ZrZnAl (space group Imma) | DFT-r2SCAN (remark: the magnetic order is undecided) | net moment 0.00 μB per atom
CsRbNaPO4 (space group P2_1/m), temperature: 300 | DFT-r2SCAN | share of the heat-carrying phonons' scattering that is by four-phonon collisions at 300 K by the Boltzmann equation in r2SCAN 22 % | free path beyond which half of the heat is carried at 300 K by the Boltzmann equation in r2SCAN 9.7 nm
CdZnSi2O6 (space group C2/c) | an optimally tuned hybrid with spin-orbit coupling | computed band gap 6.05 eV
TlNbOBr4 (space group C2) | vdW-DF-cx | depth of the polar well 5.8 meV per atom | barrier to reversing the polarisation 5.8 meV per atom
YMgTl2 (space group Fm-3m) | DFT-PBE | net moment 0.00 μB per atom
Na5InO4 (space group Pmmn) | DFT-r2SCAN | energy of formation -1.56 eV per atom
KNaCdO2 (space group C2/c) | DFT-r2SCAN | density-of-states mass of the electrons 0.37 mₑ | electron mass in the lightest direction 0.36 mₑ | electron mass in the heaviest direction 0.40 mₑ | electrons' distance to the next band at their edge 3.46 eV | density-of-states mass of the holes 2.25 mₑ | hole mass in the lightest direction 1.50 mₑ
As2O (space group Pmn2_1) | r2SCAN+rVV10 | static permittivity 16.1